Relaxed structures from a DFT study of the reaction BCl* → B* + Cl* (decomposition of an adsorbed fragment; the group's Cl moves to a surface Ge atom that is bonded to its site) bridging neighbouring atoms of two dimers in one row (Ge and Ge) on otherwise clean Ge(001)-2×1

They can include metastable forms and reference structures, such as a clean host or a free molecule. Learned potentials proposed many of the starting structures, and made any amorphous part.

A slab (BClGe112H32), relaxed in r2SCAN+rVV10 with the first 64 atoms held:
146
Lattice="16.001 0 0 0 16.001 0 0 0 22.5" pbc="T T F"
H 2 0.829 6
H 6 0.829 6
H 10.001 0.829 6
H 14.001 0.829 6
H 2 3.171 6
H 6 3.171 6
H 10.001 3.171 6
H 14.001 3.171 6
H 2 4.829 6
H 6 4.829 6
H 10.001 4.829 6
H 14.001 4.829 6
H 2 7.171 6
H 6 7.171 6
H 10.001 7.171 6
H 14.001 7.171 6
H 2 8.83 6
H 6 8.83 6
H 10.001 8.83 6
H 14.001 8.83 6
H 2 11.172 6
H 6 11.172 6
H 10.001 11.172 6
H 14.001 11.172 6
H 2 12.83 6
H 6 12.83 6
H 10.001 12.83 6
H 14.001 12.83 6
H 2 15.172 6
H 6 15.172 6
H 10.001 15.172 6
H 14.001 15.172 6
Ge 2 2 7
Ge 6 2 7
Ge 10.001 2 7
Ge 14.001 2 7
Ge 2 6 7
Ge 6 6 7
Ge 10.001 6 7
Ge 14.001 6 7
Ge 2 10.001 7
Ge 6 10.001 7
Ge 10.001 10.001 7
Ge 14.001 10.001 7
Ge 2 14.001 7
Ge 6 14.001 7
Ge 10.001 14.001 7
Ge 14.001 14.001 7
Ge 0 2 8.414
Ge 4 2 8.414
Ge 8.001 2 8.414
Ge 12.001 2 8.414
Ge 0 6 8.414
Ge 4 6 8.414
Ge 8.001 6 8.414
Ge 12.001 6 8.414
Ge 0 10.001 8.414
Ge 4 10.001 8.414
Ge 8.001 10.001 8.414
Ge 12.001 10.001 8.414
Ge 0 14.001 8.414
Ge 4 14.001 8.414
Ge 8.001 14.001 8.414
Ge 12.001 14.001 8.414
Ge 15.942 0.001 9.819
Ge 4.07 4.006 9.834
Ge 7.992 4.001 9.837
Ge 12.036 4.007 9.848
Ge 15.976 4.001 9.832
Ge 4.007 7.993 9.817
Ge 7.957 8.004 9.825
Ge 12.032 7.989 9.815
Ge 15.949 7.994 9.813
Ge 4.043 12.01 9.808
Ge 7.974 12.001 9.814
Ge 12.063 12.01 9.805
Ge 15.988 12.004 9.817
Ge 4.026 15.998 9.836
Ge 7.943 15.995 9.835
Ge 12.003 15.994 9.831
Ge 1.97 0.007 11.143
Ge 2.03 4.007 11.144
Ge 9.999 7.943 11.139
Ge 1.969 8 11.144
Ge 2.024 12.007 11.142
Ge 10.031 12.007 11.109
Ge 10.007 4.025 11.209
Ge 9.967 15.975 11.182
Ge 13.971 0.013 11.316
Ge 14.013 4.013 11.344
Ge 5.969 7.985 11.301
Ge 13.994 7.967 11.313
Ge 6.001 12.029 11.297
Ge 14.024 11.995 11.306
Ge 6.044 4.017 11.354
Ge 5.986 15.997 11.36
Ge 10.124 9.991 12.436
Ge 1.997 2.006 12.532
Ge 1.997 6.003 12.541
Ge 2.015 10.006 12.523
Ge 1.985 14.007 12.531
Ge 9.983 1.985 12.555
Ge 10.004 6.02 12.639
Ge 9.902 13.944 12.571
Ge 5.931 10.009 12.693
Ge 14.05 9.986 12.735
Ge 14.021 14.002 12.749
Ge 6.003 2.01 12.812
Ge 13.997 2 12.794
Ge 6.018 6.033 12.83
Ge 13.957 5.996 12.828
Ge 5.992 13.984 12.83
Ge 8.121 10.022 13.772
Ge 0.085 1.881 14.127
Ge 3.906 2.137 14.134
Ge 11.911 2.149 14.143
Ge 3.913 5.879 14.135
Ge 0.071 6.138 14.123
Ge 12.003 9.736 14.074
Ge 0.099 9.864 14.108
Ge 3.911 10.135 14.13
Ge 3.888 13.869 14.132
Ge 11.927 13.987 14.084
Ge 0.075 14.138 14.128
Ge 8.09 1.899 14.157
Ge 11.879 6.034 14.199
Ge 8.062 14.01 14.236
Ge 8.069 6.212 14.278
Ge 3.001 0.006 14.915
Ge 10.913 0.052 14.931
Ge 0.98 4.015 14.915
Ge 3.011 8.004 14.918
Ge 11.077 11.838 14.853
Ge 0.967 12.001 14.896
Ge 9.034 4.046 14.973
Ge 9.026 8.254 15.458
Ge 8.689 11.85 15.475
Ge 0.61 0.009 15.742
Ge 3.371 4.007 15.748
Ge 11.412 4.051 15.704
Ge 0.615 8.004 15.741
Ge 3.351 11.999 15.744
Ge 11.549 7.982 15.769
Ge 8.557 15.981 15.772
B 7.946 9.92 16.011
Cl 6.281 9.871 16.634

A slab (BClGe112H32), relaxed in r2SCAN+rVV10 with the first 64 atoms held:
146
Lattice="16.001 0 0 0 16.001 0 0 0 25" pbc="T T F"
H 2 0.829 6
H 6 0.829 6
H 10.001 0.829 6
H 14.001 0.829 6
H 2 3.171 6
H 6 3.171 6
H 10.001 3.171 6
H 14.001 3.171 6
H 2 4.829 6
H 6 4.829 6
H 10.001 4.829 6
H 14.001 4.829 6
H 2 7.171 6
H 6 7.171 6
H 10.001 7.171 6
H 14.001 7.171 6
H 2 8.83 6
H 6 8.83 6
H 10.001 8.83 6
H 14.001 8.83 6
H 2 11.172 6
H 6 11.172 6
H 10.001 11.172 6
H 14.001 11.172 6
H 2 12.83 6
H 6 12.83 6
H 10.001 12.83 6
H 14.001 12.83 6
H 2 15.172 6
H 6 15.172 6
H 10.001 15.172 6
H 14.001 15.172 6
Ge 2 2 7
Ge 6 2 7
Ge 10.001 2 7
Ge 14.001 2 7
Ge 2 6 7
Ge 6 6 7
Ge 10.001 6 7
Ge 14.001 6 7
Ge 2 10.001 7
Ge 6 10.001 7
Ge 10.001 10.001 7
Ge 14.001 10.001 7
Ge 2 14.001 7
Ge 6 14.001 7
Ge 10.001 14.001 7
Ge 14.001 14.001 7
Ge 0 2 8.414
Ge 4 2 8.414
Ge 8.001 2 8.414
Ge 12.001 2 8.414
Ge 0 6 8.414
Ge 4 6 8.414
Ge 8.001 6 8.414
Ge 12.001 6 8.414
Ge 0 10.001 8.414
Ge 4 10.001 8.414
Ge 8.001 10.001 8.414
Ge 12.001 10.001 8.414
Ge 0 14.001 8.414
Ge 4 14.001 8.414
Ge 8.001 14.001 8.414
Ge 12.001 14.001 8.414
Ge 15.943 0.001 9.819
Ge 4.069 4.006 9.834
Ge 7.993 4.002 9.837
Ge 12.037 4.007 9.848
Ge 15.976 4.001 9.833
Ge 4.007 7.993 9.816
Ge 7.958 8.005 9.825
Ge 12.034 7.989 9.815
Ge 15.949 7.994 9.813
Ge 4.042 12.01 9.808
Ge 7.975 12.001 9.814
Ge 12.064 12.01 9.805
Ge 15.988 12.003 9.817
Ge 4.025 15.998 9.835
Ge 7.944 15.995 9.834
Ge 12.005 15.994 9.832
Ge 1.971 0.005 11.144
Ge 2.03 4.004 11.144
Ge 10.002 7.946 11.14
Ge 1.969 7.999 11.144
Ge 2.023 12.007 11.143
Ge 10.032 12.009 11.108
Ge 10.008 4.026 11.209
Ge 9.967 15.976 11.181
Ge 13.972 0.013 11.318
Ge 14.014 4.011 11.345
Ge 5.97 7.986 11.3
Ge 13.995 7.967 11.313
Ge 6.001 12.029 11.296
Ge 14.024 11.997 11.307
Ge 6.044 4.018 11.353
Ge 5.986 15.997 11.358
Ge 10.125 9.994 12.438
Ge 2 2.003 12.533
Ge 1.998 6.001 12.54
Ge 2.014 10.005 12.524
Ge 1.986 14.006 12.532
Ge 9.983 1.986 12.554
Ge 10.005 6.022 12.639
Ge 9.902 13.946 12.569
Ge 5.931 10.01 12.692
Ge 14.051 9.986 12.735
Ge 6.002 2.01 12.809
Ge 13.998 1.999 12.797
Ge 6.018 6.034 12.828
Ge 13.958 5.995 12.827
Ge 5.991 13.984 12.828
Ge 14.022 14.002 12.753
Ge 8.12 10.02 13.772
Ge 0.089 1.88 14.128
Ge 3.908 2.138 14.136
Ge 11.911 2.145 14.143
Ge 3.914 5.881 14.134
Ge 0.072 6.138 14.123
Ge 12.006 9.735 14.076
Ge 0.1 9.866 14.109
Ge 3.912 10.137 14.13
Ge 3.889 13.87 14.133
Ge 11.925 13.987 14.083
Ge 0.076 14.14 14.131
Ge 8.089 1.899 14.155
Ge 11.88 6.033 14.197
Ge 8.061 14.008 14.234
Ge 8.07 6.213 14.277
Ge 3.008 0.007 14.921
Ge 10.908 0.051 14.931
Ge 0.985 4.016 14.913
Ge 3.012 8.007 14.917
Ge 11.078 11.836 14.852
Ge 0.969 12.002 14.898
Ge 9.033 4.046 14.971
Ge 9.028 8.253 15.46
Ge 8.69 11.85 15.475
Ge 0.615 0.01 15.745
Ge 3.374 4.009 15.748
Ge 11.41 4.049 15.703
Ge 0.616 8.005 15.74
Ge 3.352 12.001 15.745
Ge 11.551 7.979 15.768
Ge 8.549 15.98 15.769
B 7.947 9.922 16.008
Cl 6.282 9.872 16.632

A slab (BClGe112H34), relaxed in r2SCAN+rVV10 with the first 64 atoms held:
148
Lattice="16.001 0 0 0 16.001 0 0 0 25" pbc="T T F"
H 2 0.829 6
H 6 0.829 6
H 10.001 0.829 6
H 14.001 0.829 6
H 2 3.171 6
H 6 3.171 6
H 10.001 3.171 6
H 14.001 3.171 6
H 2 4.829 6
H 6 4.829 6
H 10.001 4.829 6
H 14.001 4.829 6
H 2 7.171 6
H 6 7.171 6
H 10.001 7.171 6
H 14.001 7.171 6
H 2 8.83 6
H 6 8.83 6
H 10.001 8.83 6
H 14.001 8.83 6
H 2 11.172 6
H 6 11.172 6
H 10.001 11.172 6
H 14.001 11.172 6
H 2 12.83 6
H 6 12.83 6
H 10.001 12.83 6
H 14.001 12.83 6
H 2 15.172 6
H 6 15.172 6
H 10.001 15.172 6
H 14.001 15.172 6
Ge 2 2 7
Ge 6 2 7
Ge 10.001 2 7
Ge 14.001 2 7
Ge 2 6 7
Ge 6 6 7
Ge 10.001 6 7
Ge 14.001 6 7
Ge 2 10.001 7
Ge 6 10.001 7
Ge 10.001 10.001 7
Ge 14.001 10.001 7
Ge 2 14.001 7
Ge 6 14.001 7
Ge 10.001 14.001 7
Ge 14.001 14.001 7
Ge 0 2 8.414
Ge 4 2 8.414
Ge 8.001 2 8.414
Ge 12.001 2 8.414
Ge 0 6 8.414
Ge 4 6 8.414
Ge 8.001 6 8.414
Ge 12.001 6 8.414
Ge 0 10.001 8.414
Ge 4 10.001 8.414
Ge 8.001 10.001 8.414
Ge 12.001 10.001 8.414
Ge 0 14.001 8.414
Ge 4 14.001 8.414
Ge 8.001 14.001 8.414
Ge 12.001 14.001 8.414
Ge 15.936 0.001 9.823
Ge 4.067 4.005 9.834
Ge 7.985 4.001 9.831
Ge 12.038 4.007 9.843
Ge 15.977 4.002 9.83
Ge 4.005 7.993 9.814
Ge 7.952 7.999 9.819
Ge 12.032 7.986 9.807
Ge 15.948 7.995 9.816
Ge 4.052 12.009 9.811
Ge 7.983 12.004 9.815
Ge 12.067 12.011 9.806
Ge 15.994 12.006 9.817
Ge 4.026 15.996 9.84
Ge 7.943 15.998 9.836
Ge 11.994 15.995 9.837
Ge 1.967 0.003 11.144
Ge 2.028 4.003 11.145
Ge 1.97 8.001 11.145
Ge 9.996 7.959 11.119
Ge 2.031 12.007 11.143
Ge 10.037 12.025 11.111
Ge 10.002 4.015 11.192
Ge 9.956 15.971 11.193
Ge 13.963 0.009 11.325
Ge 14.015 4.007 11.341
Ge 5.967 7.989 11.297
Ge 13.987 7.981 11.312
Ge 6.013 12.024 11.302
Ge 14.033 12.01 11.306
Ge 6.042 4.007 11.353
Ge 5.989 15.986 11.364
Ge 10.141 9.994 12.393
Ge 1.996 2.003 12.533
Ge 1.994 6.002 12.538
Ge 2.023 10.005 12.526
Ge 1.99 14.005 12.537
Ge 9.987 1.992 12.555
Ge 9.986 6.018 12.597
Ge 9.932 13.959 12.585
Ge 5.957 10.003 12.701
Ge 14.065 9.999 12.732
Ge 6.003 2.001 12.814
Ge 13.99 2.002 12.8
Ge 5.995 6.03 12.814
Ge 13.978 6.002 12.811
Ge 6.017 13.975 12.843
Ge 14.001 14.005 12.773
Ge 8.161 10.014 13.747
Ge 11.97 9.994 13.996
Ge 0.083 1.879 14.128
Ge 3.905 2.133 14.134
Ge 11.903 2.145 14.149
Ge 3.904 5.879 14.137
Ge 11.875 5.92 14.146
Ge 0.077 6.141 14.131
Ge 0.109 9.876 14.111
Ge 3.926 10.14 14.129
Ge 3.901 13.868 14.133
Ge 11.901 13.963 14.093
Ge 0.072 14.14 14.129
Ge 8.091 1.874 14.161
Ge 8.059 6.165 14.23
Ge 8.096 13.984 14.251
Ge 3.006 0 14.917
Ge 0.98 4.011 14.915
Ge 3.017 8.014 14.916
Ge 0.978 12.012 14.901
Ge 10.957 0.039 14.957
Ge 9.02 4.013 14.988
Ge 11.349 8.032 15.282
Ge 11.26 11.923 15.301
Ge 8.874 8.239 15.432
Ge 8.779 11.813 15.415
Ge 0.613 0.009 15.742
Ge 3.369 4.004 15.748
Ge 0.623 8.014 15.741
Ge 3.36 12.002 15.746
Ge 11.412 4.03 15.75
Ge 8.591 15.97 15.778
B 7.962 9.998 16.072
H 11.876 8.118 16.726
Cl 6.288 9.957 16.663
H 11.851 11.904 16.721

A slab (BClGe112H32), relaxed in r2SCAN+rVV10 with the first 64 atoms held:
146
Lattice="16.001 0 0 0 16.001 0 0 0 25" pbc="T T F"
H 2 0.829 6
H 6 0.829 6
H 10.001 0.829 6
H 14.001 0.829 6
H 2 3.171 6
H 6 3.171 6
H 10.001 3.171 6
H 14.001 3.171 6
H 2 4.829 6
H 6 4.829 6
H 10.001 4.829 6
H 14.001 4.829 6
H 2 7.171 6
H 6 7.171 6
H 10.001 7.171 6
H 14.001 7.171 6
H 2 8.83 6
H 6 8.83 6
H 10.001 8.83 6
H 14.001 8.83 6
H 2 11.172 6
H 6 11.172 6
H 10.001 11.172 6
H 14.001 11.172 6
H 2 12.83 6
H 6 12.83 6
H 10.001 12.83 6
H 14.001 12.83 6
H 2 15.172 6
H 6 15.172 6
H 10.001 15.172 6
H 14.001 15.172 6
Ge 2 2 7
Ge 6 2 7
Ge 10.001 2 7
Ge 14.001 2 7
Ge 2 6 7
Ge 6 6 7
Ge 10.001 6 7
Ge 14.001 6 7
Ge 2 10.001 7
Ge 6 10.001 7
Ge 10.001 10.001 7
Ge 14.001 10.001 7
Ge 2 14.001 7
Ge 6 14.001 7
Ge 10.001 14.001 7
Ge 14.001 14.001 7
Ge 0 2 8.414
Ge 4 2 8.414
Ge 8.001 2 8.414
Ge 12.001 2 8.414
Ge 0 6 8.414
Ge 4 6 8.414
Ge 8.001 6 8.414
Ge 12.001 6 8.414
Ge 0 10.001 8.414
Ge 4 10.001 8.414
Ge 8.001 10.001 8.414
Ge 12.001 10.001 8.414
Ge 0 14.001 8.414
Ge 4 14.001 8.414
Ge 8.001 14.001 8.414
Ge 12.001 14.001 8.414
Ge 15.938 0.001 9.821
Ge 4.067 4.004 9.832
Ge 7.984 4.003 9.831
Ge 12.037 4.008 9.844
Ge 15.979 4.001 9.828
Ge 4.004 7.992 9.812
Ge 7.954 8.001 9.824
Ge 12.031 7.987 9.811
Ge 15.948 7.995 9.815
Ge 4.05 12.01 9.809
Ge 7.984 12.003 9.819
Ge 12.066 12.011 9.81
Ge 15.994 12.005 9.816
Ge 4.026 15.996 9.838
Ge 7.942 15.997 9.836
Ge 11.994 15.994 9.837
Ge 1.968 0.003 11.144
Ge 2.029 4.002 11.145
Ge 1.97 8.001 11.144
Ge 10.001 7.961 11.134
Ge 2.03 12.007 11.142
Ge 10.038 12.03 11.123
Ge 10.001 4.018 11.193
Ge 9.956 15.972 11.192
Ge 13.966 0.011 11.32
Ge 14.018 4.003 11.336
Ge 5.963 7.984 11.296
Ge 13.987 7.98 11.313
Ge 6.008 12.027 11.3
Ge 14.035 12.011 11.305
Ge 6.039 4.005 11.351
Ge 5.988 15.986 11.363
Ge 10.125 10 12.421
Ge 1.997 2.002 12.534
Ge 9.986 1.994 12.549
Ge 1.994 6.002 12.536
Ge 2.021 10.005 12.524
Ge 1.992 14.005 12.535
Ge 9.975 6.025 12.613
Ge 9.921 13.958 12.598
Ge 5.937 10.002 12.689
Ge 14.069 9.999 12.731
Ge 6.002 2 12.813
Ge 13.992 2.001 12.796
Ge 5.994 6.024 12.814
Ge 13.986 5.997 12.805
Ge 6.015 13.975 12.844
Ge 14.01 14.008 12.767
Ge 8.125 10.017 13.749
Ge 11.992 9.99 14.02
Ge 0.083 1.877 14.127
Ge 3.906 2.132 14.134
Ge 11.902 2.137 14.136
Ge 3.903 5.877 14.135
Ge 11.891 5.9 14.142
Ge 0.08 6.138 14.13
Ge 0.11 9.875 14.109
Ge 3.92 10.139 14.13
Ge 3.9 13.868 14.134
Ge 11.918 13.963 14.092
Ge 0.075 14.142 14.128
Ge 8.09 1.868 14.156
Ge 8.045 6.166 14.248
Ge 8.084 13.983 14.262
Ge 3.006 0 14.918
Ge 10.965 0.031 14.944
Ge 0.981 4.008 14.915
Ge 3.016 8.01 14.916
Ge 0.976 12.012 14.899
Ge 9.015 4.009 14.98
Ge 11.364 8.014 15.291
Ge 11.269 11.932 15.318
Ge 8.883 8.242 15.428
Ge 8.768 11.811 15.415
Ge 0.613 0.008 15.743
Ge 3.37 4.004 15.748
Ge 11.408 4.013 15.739
Ge 0.621 8.012 15.741
Ge 3.357 12.001 15.747
Ge 8.6 15.972 15.78
B 7.946 9.993 16.052
Cl 6.279 9.942 16.666

A slab (BClGe112H32), relaxed in r2SCAN+rVV10 with the first 64 atoms held:
146
Lattice="16.001 0 0 0 16.001 0 0 0 25" pbc="T T F"
H 2 0.829 6
H 6 0.829 6
H 10.001 0.829 6
H 14.001 0.829 6
H 2 3.171 6
H 6 3.171 6
H 10.001 3.171 6
H 14.001 3.171 6
H 2 4.829 6
H 6 4.829 6
H 10.001 4.829 6
H 14.001 4.829 6
H 2 7.171 6
H 6 7.171 6
H 10.001 7.171 6
H 14.001 7.171 6
H 2 8.83 6
H 6 8.83 6
H 10.001 8.83 6
H 14.001 8.83 6
H 2 11.172 6
H 6 11.172 6
H 10.001 11.172 6
H 14.001 11.172 6
H 2 12.83 6
H 6 12.83 6
H 10.001 12.83 6
H 14.001 12.83 6
H 2 15.172 6
H 6 15.172 6
H 10.001 15.172 6
H 14.001 15.172 6
Ge 2 2 7
Ge 6 2 7
Ge 10.001 2 7
Ge 14.001 2 7
Ge 2 6 7
Ge 6 6 7
Ge 10.001 6 7
Ge 14.001 6 7
Ge 2 10.001 7
Ge 6 10.001 7
Ge 10.001 10.001 7
Ge 14.001 10.001 7
Ge 2 14.001 7
Ge 6 14.001 7
Ge 10.001 14.001 7
Ge 14.001 14.001 7
Ge 0 2 8.414
Ge 4 2 8.414
Ge 8.001 2 8.414
Ge 12.001 2 8.414
Ge 0 6 8.414
Ge 4 6 8.414
Ge 8.001 6 8.414
Ge 12.001 6 8.414
Ge 0 10.001 8.414
Ge 4 10.001 8.414
Ge 8.001 10.001 8.414
Ge 12.001 10.001 8.414
Ge 0 14.001 8.414
Ge 4 14.001 8.414
Ge 8.001 14.001 8.414
Ge 12.001 14.001 8.414
Ge 15.93 -0.001 9.827
Ge 4.059 4.003 9.83
Ge 7.982 4.002 9.826
Ge 12.04 4.007 9.84
Ge 15.975 4.001 9.827
Ge 4.004 7.995 9.813
Ge 7.962 8.002 9.822
Ge 12.045 7.986 9.801
Ge 15.944 7.999 9.824
Ge 4.053 12.006 9.813
Ge 7.987 12.005 9.816
Ge 12.079 12.012 9.806
Ge 15.992 12.002 9.822
Ge 4.018 15.997 9.838
Ge 7.945 15.998 9.836
Ge 11.995 15.996 9.839
Ge 1.962 -0.001 11.147
Ge 2.022 3.999 11.145
Ge 1.97 8 11.15
Ge 10.019 7.983 11.112
Ge 2.033 12.001 11.147
Ge 10.046 12.035 11.105
Ge 10 4.017 11.179
Ge 9.957 15.974 11.196
Ge 6.035 3.997 11.341
Ge 14.015 4 11.338
Ge 5.97 7.993 11.292
Ge 13.979 7.992 11.33
Ge 6.017 12.021 11.303
Ge 14.036 12.009 11.322
Ge 13.958 15.998 11.335
Ge 5.985 15.989 11.355
Ge 10.178 10.014 12.396
Ge 1.991 2 12.536
Ge 1.982 5.997 12.536
Ge 2.015 10.001 12.539
Ge 1.984 14 12.54
Ge 9.993 2.004 12.551
Ge 9.993 6.03 12.568
Ge 9.959 13.961 12.594
Ge 5.948 10.001 12.71
Ge 5.997 1.998 12.811
Ge 13.983 1.999 12.799
Ge 5.959 6.022 12.79
Ge 13.977 5.996 12.806
Ge 14.019 10.005 12.77
Ge 6 13.979 12.833
Ge 13.969 13.997 12.797
Ge 8.188 10 13.714
Ge 0.076 1.872 14.13
Ge 8.087 1.856 14.149
Ge 3.901 2.131 14.133
Ge 3.887 5.875 14.136
Ge 11.868 5.884 14.137
Ge 0.071 6.134 14.136
Ge 0.092 9.873 14.124
Ge 3.925 10.137 14.148
Ge 11.938 10.17 14.095
Ge 3.896 13.868 14.135
Ge 0.064 14.129 14.13
Ge 11.897 2.122 14.15
Ge 8.045 6.098 14.159
Ge 11.889 13.823 14.157
Ge 8.092 14.044 14.208
Ge 3.001 0 14.918
Ge 0.975 4.002 14.919
Ge 3.002 8.01 14.92
Ge 0.979 12.004 14.92
Ge 11.003 15.97 14.91
Ge 9.025 3.977 14.999
Ge 11.352 8.059 15.187
Ge 8.814 8.156 15.393
Ge 8.819 11.876 15.363
Ge 0.611 -0.001 15.743
Ge 3.368 4 15.751
Ge 11.416 4.01 15.769
Ge 0.61 8.007 15.751
Ge 11.412 11.934 15.792
Ge 3.375 12.008 15.76
Ge 8.633 15.975 15.768
B 8.301 10.037 15.892
Cl 12.05 8.087 17.267

A slab (BClGe112H32), relaxed in r2SCAN+rVV10 with the first 64 atoms held:
146
Lattice="16.001 0 0 0 16.001 0 0 0 25" pbc="T T F"
H 2 0.829 6
H 6 0.829 6
H 10.001 0.829 6
H 14.001 0.829 6
H 2 3.171 6
H 6 3.171 6
H 10.001 3.171 6
H 14.001 3.171 6
H 2 4.829 6
H 6 4.829 6
H 10.001 4.829 6
H 14.001 4.829 6
H 2 7.171 6
H 6 7.171 6
H 10.001 7.171 6
H 14.001 7.171 6
H 2 8.83 6
H 6 8.83 6
H 10.001 8.83 6
H 14.001 8.83 6
H 2 11.172 6
H 6 11.172 6
H 10.001 11.172 6
H 14.001 11.172 6
H 2 12.83 6
H 6 12.83 6
H 10.001 12.83 6
H 14.001 12.83 6
H 2 15.172 6
H 6 15.172 6
H 10.001 15.172 6
H 14.001 15.172 6
Ge 2 2 7
Ge 6 2 7
Ge 10.001 2 7
Ge 14.001 2 7
Ge 2 6 7
Ge 6 6 7
Ge 10.001 6 7
Ge 14.001 6 7
Ge 2 10.001 7
Ge 6 10.001 7
Ge 10.001 10.001 7
Ge 14.001 10.001 7
Ge 2 14.001 7
Ge 6 14.001 7
Ge 10.001 14.001 7
Ge 14.001 14.001 7
Ge 0 2 8.414
Ge 4 2 8.414
Ge 8.001 2 8.414
Ge 12.001 2 8.414
Ge 0 6 8.414
Ge 4 6 8.414
Ge 8.001 6 8.414
Ge 12.001 6 8.414
Ge 0 10.001 8.414
Ge 4 10.001 8.414
Ge 8.001 10.001 8.414
Ge 12.001 10.001 8.414
Ge 0 14.001 8.414
Ge 4 14.001 8.414
Ge 8.001 14.001 8.414
Ge 12.001 14.001 8.414
Ge 15.938 0.001 9.822
Ge 4.062 4.004 9.832
Ge 7.992 4.001 9.834
Ge 12.036 4.007 9.846
Ge 15.969 4.003 9.833
Ge 4.001 7.995 9.815
Ge 7.95 8 9.813
Ge 12.038 7.987 9.806
Ge 15.942 7.998 9.82
Ge 4.053 12.006 9.813
Ge 7.99 12 9.82
Ge 12.075 12.013 9.802
Ge 15.991 12.001 9.825
Ge 4.021 15.999 9.836
Ge 7.944 15.999 9.832
Ge 12.002 15.995 9.832
Ge 1.967 0.002 11.147
Ge 2.023 4.001 11.143
Ge 1.966 7.999 11.149
Ge 9.995 7.953 11.103
Ge 2.033 12.001 11.148
Ge 10.052 12.005 11.111
Ge 10.007 4.02 11.205
Ge 9.962 15.976 11.179
Ge 13.968 0.012 11.324
Ge 6.039 4.005 11.345
Ge 5.966 7.991 11.293
Ge 13.985 7.981 11.327
Ge 6.017 12.019 11.305
Ge 14.026 11.999 11.32
Ge 5.986 -0.001 11.354
Ge 14.007 4.018 11.35
Ge 10.178 9.97 12.393
Ge 1.995 2.003 12.535
Ge 1.981 5.997 12.537
Ge 2.015 10.001 12.539
Ge 1.988 14.002 12.537
Ge 9.991 1.985 12.556
Ge 10.008 6.035 12.6
Ge 9.953 13.956 12.559
Ge 5.949 9.997 12.715
Ge 6.003 2.007 12.815
Ge 13.991 2.004 12.799
Ge 5.971 6.029 12.802
Ge 13.939 6.007 12.835
Ge 14.019 9.996 12.766
Ge 5.992 13.987 12.822
Ge 14.011 14.004 12.769
Ge 8.191 10.024 13.719
Ge 0.082 1.878 14.129
Ge 3.904 2.139 14.135
Ge 3.889 5.877 14.136
Ge 0.059 6.138 14.126
Ge 11.941 9.79 14.087
Ge 0.091 9.871 14.122
Ge 3.922 10.134 14.149
Ge 3.895 13.874 14.134
Ge 11.906 13.984 14.086
Ge 0.078 14.132 14.137
Ge 8.095 1.887 14.154
Ge 11.909 2.158 14.153
Ge 8.054 6.138 14.188
Ge 11.846 6.075 14.201
Ge 8.087 14.077 14.184
Ge 3.002 0.008 14.917
Ge 0.973 4.013 14.916
Ge 2.999 8.008 14.923
Ge 0.977 11.999 14.921
Ge 10.956 0.055 14.96
Ge 9.049 4.018 14.991
Ge 11.263 11.875 15.2
Ge 8.911 8.171 15.422
Ge 8.722 11.902 15.361
Ge 0.612 0.007 15.746
Ge 11.423 4.076 15.703
Ge 0.608 8.004 15.745
Ge 3.365 4.006 15.753
Ge 11.504 8.026 15.79
Ge 3.374 12.01 15.758
Ge 8.58 15.992 15.785
B 8.299 10.006 15.891
Cl 12.008 11.935 17.26
